formula	case	method	remark	core-level Ir 4f7/2 binding-energy shift (relative to Ir bonded to 6 O in gaseous Ir(acac)3) [eV]	initial-state part of the Ir 4f7/2 shift (relative to Ir bonded to 6 O in gaseous Ir(acac)3) [eV]	final-state (screening) part of the Ir 4f7/2 shift (relative to Ir bonded to 6 O in gaseous Ir(acac)3) [eV]
hydroxylated α-Al2O3(0001), with 15.3 bridging OH per nm²	Ir atom (in a molecule with no bond to the surface; bonded to 6 O) of intact adsorbed Ir(acac)3, coverage 0.73 per nm²	r2SCAN ΔSCF on r2SCAN+rVV10 geometries	not checked against measurements; less sure for a transition metal in a compound	-0.46	0.08	-0.54